Simulation summary

the (100) MgZr2Sn surface (I4/mmm) (4.3 Å film) was studied in WC, where its theoretical electronic band gap equals 0.00 eV.